Q: What does HSE06 ΔSCF on r²SCAN+rVV10 geometries give for a surface Y atom (bonded to 5 O, and to O of the adsorbate; 0.8 Å below the adsorbate-free surface's top heavy atom; one of 2 alike) beside reacted EtOH (split into C2H5O (on Y) and H (on O)) on bare bixbyite Y2O3(111) (coverage 0.52 per nm²) (remark: its lab check passed, but had no case like this; its calibration, in a metal, may not carry over; other products may be lower; less sure for a transition metal in a compound)?
A: The Y 3d5/2 BE (vs. E_vac of the adsorbate-free surface, one-point calibration to experiment) is 161.18 eV.